DFT results

beta-MoGe2 in I4/mmm, -1.6% uniaxial strain along [001] by DFT (r2SCAN) → unit-cell parameter a 3.330 Å, c-axis lattice parameter 8.059 Å, mass per unit volume 8.966 g/cm3, nearest-neighbor distance averaged over all atoms 2.641 Å, shortest Ge nearest-neighbour distance 2.615 Å, distance from germanium to the furthest atom in its first coordination sphere 2.747 Å; vs measured: unstrained MoGe2 (β, I4/mmm): a = 3.313, c = 8.195 Å (X-ray diffraction); unstrained MoGe2 (β, MoSi2 type, I4/mmm): density = 8.91 g/cm³ (X-ray)
B4P3Sb in Amm2, -0.75% uniaxial strain along [100] by DFT (r2SCAN) → unit-cell parameter a 3.306 Å, b 6.685 Å, c-axis lattice parameter 9.486 Å, mass per unit volume 4.086 g/cm3, nearest-neighbor distance averaged over all atoms 1.989 Å, shortest B nearest-neighbour distance 1.923 Å
ZrMoSe3Te in P3m1, at 4 GPa by r2SCAN+rVV10 → unit-cell parameter a 3.442 Å, c-axis lattice parameter 12.91 Å, mass per unit volume 6.915 g/cm3, nearest-neighbor distance averaged over all atoms 2.627 Å, shortest Mo nearest-neighbour distance 2.552 Å, distance from molybdenum to the furthest atom in its first coordination sphere 2.553 Å
MgHfIrAl in F-43m by hybrid DFT (HSE06) → unit-cell parameter a 6.382 Å, mass per unit volume 10.78 g/cm3, nearest-neighbor distance averaged over all atoms 2.763 Å, average distance d_avg from Hf to the 8 nearest atoms 2.764 Å
Mg-Nb-Ir-Ni compound MgNbIrNi in F-43m by DFT (r2SCAN) → unit-cell parameter a 6.189 Å, mass per unit volume 10.31 g/cm3, nearest-neighbor distance averaged over all atoms 2.680 Å
NbNiSn in F-43m, at 3 GPa by DFT (r2SCAN) → unit-cell parameter a 5.937 Å, mass per unit volume 8.581 g/cm3, nearest-neighbor distance averaged over all atoms 2.571 Å, shortest Sn nearest-neighbour distance 2.571 Å, distance from tin to the furthest atom in its first coordination sphere 2.571 Å, relative volume change -1.844 %
MoCo3Si4 in R3 by DFT (r2SCAN) → unit-cell parameter a 6.376 Å, c-axis lattice parameter 8.015 Å, mass per unit volume 6.798 g/cm3, nearest-neighbor distance averaged over all atoms 2.309 Å
CaYPt2 in Fm-3m by DFT (r2SCAN) → unit-cell parameter a 6.932 Å, mass per unit volume 10.35 g/cm3, nearest-neighbor distance averaged over all atoms 3.001 Å
Nb-Fe-Ru compound Nb9Fe2Ru in C2/m, +2% biaxial strain in the (001) plane by DFT (r2SCAN) → unit-cell parameter a 9.216 Å, b 6.501 Å, c-axis lattice parameter 7.009 Å, mass per unit volume 8.780 g/cm3, nearest-neighbor distance averaged over all atoms 2.727 Å, shortest Ru nearest-neighbour distance 2.768 Å
In2GaF5 in I4mm, +2% uniaxial strain along [110] by r2SCAN+rVV10 → unit-cell parameter a 5.882 Å, mass per unit volume 4.309 g/cm3, nearest-neighbor distance averaged over all atoms 2.016 Å, distance from gallium to the furthest atom in its first coordination sphere 1.874 Å, average lateral strain -0.761 %
lanthanum yttrium copper sulfide (LaYCu2S4) in P-3m1 by DFT (r2SCAN) → unit-cell parameter a 4.252 Å, c-axis lattice parameter 14.07 Å, mass per unit volume 3.642 g/cm3, nearest-neighbor distance averaged over all atoms 2.291 Å, shortest Y nearest-neighbour distance 2.788 Å, distance from yttrium to the furthest atom in its first coordination sphere 2.788 Å
tantalum phosphide (TaP) in I4_1md, -0.8% uniaxial strain along [110] by DFT (r2SCAN) → unit-cell parameter a 3.309 Å, c-axis lattice parameter 11.45 Å, mass per unit volume 11.23 g/cm3, nearest-neighbor distance averaged over all atoms 2.520 Å, shortest Ta nearest-neighbour distance 2.520 Å, distance from tantalum to the furthest atom in its first coordination sphere 2.537 Å; vs measured: unstrained TaP (NbAs type, I41md): a = 3.319, c = 11.341 Å; unstrained TaP (tetragonal, I41md): density = 11.15 g/cm³ (theoretical density)